Relaxed structures from a DFT study of a free-standing (101) film of 6 cation layers cut from rutile (P42/mnm) TiO2; 2×1 cell, with 2 × (O replaced by 2 F) on each face per 50 Å² cell

They can include metastable forms, forms that only their symmetry keeps from distorting, and reference structures, such as a clean host or a free molecule. Many lattices were held, and may come from another functional. Learned potentials proposed many of the starting structures, and made any amorphous part.

A film (8 F, 44 O and 24 Ti atoms), relaxed in r2SCAN+rVV10:
76
Lattice="9.1678 0 0 0 5.4515 0 0 0 29.7" pbc="T T F"
F 0.941 2.707 7.009
F 5.895 5.331 6.98
F 3.289 3.792 7.932
O 8.226 0.965 7.976
O 3.525 1.082 7.967
F 7.768 3.678 8
Ti 0.054 2.38 8.501
Ti 6.853 5.332 8.46
Ti 4.451 2.387 8.816
Ti 2.451 5.305 8.815
O 1.364 1.333 9.419
O 5.942 1.357 9.355
O 0.909 4.12 9.354
O 5.457 4.055 9.386
O 3.651 2.574 10.398
O 8.279 2.565 10.358
O 3.206 5.314 10.412
O 7.734 5.283 10.378
Ti 9.152 4.142 10.965
Ti 6.985 1.394 11.1
Ti 4.763 4.161 11.097
Ti 2.15 1.443 11.254
O 0.869 0.224 11.881
O 5.483 0.252 11.883
O 1.374 2.979 11.894
O 5.99 2.951 11.878
O 7.766 1.439 12.84
O 3.166 1.45 12.859
O 3.697 4.176 12.855
O 8.255 4.161 12.859
Ti 9.115 0.191 13.63
Ti 4.583 0.257 13.611
Ti 6.887 2.997 13.606
Ti 2.363 3.051 13.644
O 0.892 1.826 14.365
O 5.473 1.825 14.364
O 1.389 4.557 14.371
O 5.973 4.551 14.364
O 3.677 0.32 15.335
O 8.267 0.32 15.338
O 7.767 3.043 15.338
O 3.184 3.051 15.345
Ti 0.063 1.909 16.027
Ti 4.58 1.845 16.084
Ti 2.242 4.639 16.129
Ti 6.868 4.577 16.099
O 5.988 0.701 16.843
O 5.463 3.427 16.844
O 1.386 0.706 16.87
O 0.898 3.432 16.861
O 3.677 1.911 17.819
O 8.271 1.93 17.819
O 7.778 4.638 17.813
O 3.182 4.655 17.816
Ti 6.982 0.74 18.508
Ti 4.492 3.442 18.514
Ti 2.226 0.699 18.688
Ti 0.034 3.407 18.662
O 1.392 2.274 19.339
O 5.942 2.31 19.298
O 0.892 4.994 19.336
O 5.512 5.035 19.293
O 7.809 0.796 20.285
O 3.643 3.524 20.286
O 8.253 3.499 20.349
O 3.198 0.776 20.356
Ti 6.627 2.43 20.981
Ti 4.829 5.156 20.966
Ti 2.467 2.385 21.125
Ti 8.989 5.105 21.114
F 0.944 1.135 21.693
F 1.342 3.859 21.695
O 5.634 1.09 21.754
O 5.819 3.816 21.755
F 3.189 2.235 22.72
F 8.271 4.952 22.713
